Zn2PdNi2Ca [P-3m1, no. 164] was studied in r2SCAN, where its density equals 6.846 g/cm³, its mean distance to the nearest neighbour equals 2.560 Å, its lattice constant a equals 4.144 Å, its lattice constant c equals 6.437 Å and its mean distance from the Pd site to its 12 nearest neighbours equals 2.683 Å.
Within r2SCAN, AgPtMg2 [P4/mmm, no. 123] is found to have a lattice constant a of 3.076 Å, a lattice constant c of 7.069 Å, a density of 8.729 g/cm³ and a mean distance to the nearest neighbour of 2.760 Å.
Within BEEF-vdW, Zn2PdNiAs2 [P-4m2, no. 115] is found to have a volume of 17.0 Å³/atom.
Zr3GaSc2N6 [C2/m, no. 12] was studied in PBEsol, where its volume equals 11.3 Å³/atom.
TiCu4Te4 [I-42m, no. 121] was studied in r2SCAN (remark: without LO-TO splitting), where its highest zone-center phonon equals 281 cm-1.
Within PBEsol+U+SOC, SrCaPt2Ge6 [Amm2] (on the lattice of BaSrPt2Ge6) is found to have a density of states within about 0.2 eV of the Fermi level of 0.317 states/eV per atom.
CsHSe [Ama2, no. 40] was studied in r2SCAN, where its formation energy equals -0.84 eV/atom. In the lab, CsHSe (Pm-3m) shows a formation enthalpy of -36.7 kcal/mol (298 K).
Within r2SCAN, CoIrLaO6 [P312, no. 149] (remark: without LO-TO splitting) is found to have a highest zone-center phonon of 724 cm-1.